DFT results

NpI₃ (P6₃/m) by TASK (remark: not the ground state) → net spin moment 1.00 μ_B/atom